Calculated properties

Formula, Symmetry, Theory, Result
Mg3IrAu2, P4/mmm, r2SCAN+D3(BJ)-ATM, E_form -0.54 eV/atom
NbPdPt, I4mm, HSE06, average volume per atom 15.9 Å³ per atom